formula & space group & system & method & remark & result & measured \\
\hline
HfSeCl2 & R3m & - & LDA & doubtful & direction-averaged hole mass m_h (harmonic mean) 0.610 m0 & - \\
YTlB₂O₆ & No. 148 & - & MACE-MPA-0+D3(BJ) (machine-learned potential) & - & G_VRH 46.64 GPa; isotropic Young's modulus in the Voigt–Reuss–Hill (VRH) scheme 124.8 GPa; C11 230.4 GPa; C12 113.0 GPa; C13 93.28 GPa; C33 142.7 GPa & - \\
Cs₂MnCl₅Br & No. 107 & UUD spin structure & BLYP & - & maximum local spin moment 2.924 μ_B; ΔE vs. the calculation with initially parallel spins -1.114 meV per Mn atom & - \\
Hf₂SnS₂Se₄ & No. 156 & - & HSE06+D3 & - & computed band-gap energy 1.1 eV & - \\
La₂Ti₂SiO₉ & No. 12 & - & HSE06 & - & computed E_g (direct) 4.265 eV & - \\
CuAgSbO₃ & No. 7 & - & PBEsol & - & conduction-band effective mass 1.73 m0 & - \\
Cs₂Au₂HfSe₄ & No. 21 & - & SCAN & - & cell volume per atom 30 Å^3/atom & - \\
MnCo4Pd & P3m1 & - & PET-OMat-S (machine-learned potential) & - & C44 72.29 GPa; ν_H 0.307; polycrystalline longitudinal elastic wave velocity v_l 5.753 km/s; polycrystalline shear wave velocity 3.038 km/s; elastic-constant Debye temperature T_D 445.9 K & - \\
AgNi₂VS₄ & No. 111 & under biaxial strain of +1% in the (001) plane & HSE06 & doubtful & computed band-gap energy 1.2 eV & - \\
ErZrBi & P4/nmm & at 1.5 GPa & r2SCAN & - & spin polarization around the Fermi energy -67.74 %; maximum local spin moment 2.531 μ_B & - \\
Sr₂AgAuO₄ & No. 12 & - & PBEsol & - & elastic-constant Debye temperature T_D 286.5 K & - \\
Na₃Mn₂AsO₆ & No. 12 & - & SevenNet-0 (machine-learned potential) & - & bulk modulus 88 GPa & - \\
Mn₂Mo & No. 194 & - & SevenNet-0 (machine-learned potential) & - & bulk modulus 228 GPa & - \\
LaNi2Ge & Cmcm & +1.6% biaxial strain in the (001) plane & PBEsol & - & mean density of states in a window of roughly ±0.2 eV centred on E_F 0.730 states/eV per atom; total energy per atom referenced to zero strain 3.803 meV atom⁻¹; direction-averaged in-plane stress σ_ip (positive for tension) 2.308 GPa & - \\
Ti2Pd2GaSb & Ama2 & - & HSE06 & - & computed E_g (direct) 0.891 eV & - \\
alpha-oxygen (O) & - & under biaxial strain of -3% in the (100) plane & rVV10 & - & lattice parameter a 5.869 Å; lattice parameter b 3.251 Å; length of lattice vector c 4.112 Å; crystallographic density D_x 1.585 g cm⁻³; average nearest-neighbour interatomic distance 1.228 Å; shortest center-to-vertex distance in the O coordination polyhedron 1.228 Å & unstrained O2 (α, C2/m): density 1.53 g/cm³ (crystallographic) \\